GaScS3 (C2/c) was studied in r2SCAN, where its cell volume per atom equals 21.3 A^3/atom.
Ni2B (Cmce) was studied in r2SCAN, where its modulus of rigidity (G) equals 50 GPa and its tensile modulus equals 140 GPa.
Within r2SCAN, HfO2 (Pa-3) is found to have an E_f of -3.65 eV/atom. In experiments on HfO2 (phase not stated), the formation enthalpy is -1113.7 kJ/mol.
Within r2SCAN, tetragonal tungsten bronze Nb5Ba3O15 is found to have a bulk elastic modulus of 171 GPa.
Within r2SCAN, Ag2In7Ga3S16 (R3m) is found to have an E_f of -0.68 eV/atom.
Sn3Ge19Si4 (P1) was studied in the study of doping limits (r2SCAN+rVV10, against HSE06's band edges), where its n-type doping limit below the conduction band minimum equals -0.09 eV.
Hf5Mg2O12 (P-1) was studied in HSE06, where its cell volume per atom equals 11.6 A^3/atom.
the (110) zincblende MnTe surface was studied in r2SCAN+rVV10, where its E_surf equals 0.51 J/m2.
ThPbI6 (P-31c) was studied in r2SCAN+rVV10, where its modulus of rigidity (G) equals 6 GPa and its tensile modulus equals 14 GPa.
the (010) thenardite-type Cd2SiO4 surface was studied in r2SCAN, where its E_surf equals 0.96 J/m2.
the (100) PtNiCs4As4 surface (C2/m) (slab: large) was studied in the study of adsorption in HSE06 (starting from r2SCAN's structures), where its HSE06 adsorption energy of CO equals -0.49 eV.
Within r2SCAN, Cr3SiTe3 (P6_3/m) is found to have a magnetic moment of 0.00 Bohr magnetons per atom.
Within r2SCAN, a neutral C vacancy in PaTaC2 (Pnma) is found to have a change in net spin moment caused by a single vacancy of 0.00 μ_B.
Within r2SCAN, the (10-11) surface of NaY7Ag2Si6As4 (R3m) is found to have an E_surf of 1.14 J/m2.
Within r2SCAN, the (111) InHgKRb2TeS3 surface (P2_1/c) (remark: perhaps lowered by a distortion) is found to have an E_surf of 0.23 J/m2.
ZrBr2 (P-1) was studied in r2SCAN+rVV10, where its E_f equals -1.46 eV/atom. In the lab, ZrBr2 (phase not stated) shows a formation enthalpy of -96.7 kcal/mol (298 K).
Within r2SCAN+rVV10, In2HgGeN4 (I-42m) is found to have a magnetic moment of 0.00 Bohr magnetons per atom.
rock-salt MgS (Fm-3m) was studied in r2SCAN+rVV10, where its modulus of rigidity (G) equals 59 GPa and its tensile modulus equals 143 GPa.
V2CuO6 (Pbam) was studied in HSE06 (remark: the magnetic order is undecided), where its magnetic moment equals 0.11 Bohr magnetons per atom.
Zn2Cd5Hg2Te3Se6 (I-4m2) was studied in r2SCAN+rVV10, where its theoretical density equals 6.22 g/cm3, its energy above the convex hull of competing phases equals 30 meV atom⁻¹ and its atomization energy per atom equals 2.53 eV/atom.
Within RPBE, Zr3UC4 (P2/c) is found to have an adsorption energy of atomic nitrogen at the GGA-RPBE level of -0.79 eV.
the (210) ZnHfSi surface (Pnma) was studied in r2SCAN, where its work function Φ equals 4.28 eV.
AcKN2H2 (R-3m) was studied in r2SCAN, where its r2SCAN-calculated ε_inf equals 4.25.
Sc3WRe5 (Imma) was studied in r2SCAN, where its modulus of rigidity (G) equals 84 GPa and its tensile modulus equals 225 GPa.
Within r2SCAN, the (10-12) InSiAsO6 surface (P-31c) is found to have a VBM depth below vacuum of 7.35 eV.
beta-Li3TaO4 (C2/c) was studied in r2SCAN, where its lowest E_f (antisite pair) equals 1.70 eV.
Within r2SCAN, V2Zr2Sr2O11 (R32) is found to have a computed energy band gap of 3.19 eV.
Within r2SCAN, BiAsO3 (P2_12_12) is found to have a cell volume per atom of 16.9 A^3/atom.
the (01-12) GaAuO2 surface (R-3m) was studied in r2SCAN, where its E_surf equals 0.84 J/m2.
Ir3Co (Pm-3m) (face: (3 1 1)) was studied in r2SCAN, where its ⟨γ⟩_Wulff equals 2.48 J/m2, its equilibrium morphology flatness equals 1, its elongation of the equilibrium morphology equals 1, its equilibrium morphology sphericity equals 0.93 and its nanoparticle formation energy (size 5 nm) equals 0.314 eV/atom.
the (11-1) TaZn2AgNa2O6 surface (C2/m) was studied in r2SCAN, where its E_surf equals 0.69 J/m2.
Within r2SCAN, MoZr2Hf2C5 (C2/m) is found to have a cell volume per atom of 12.2 A^3/atom.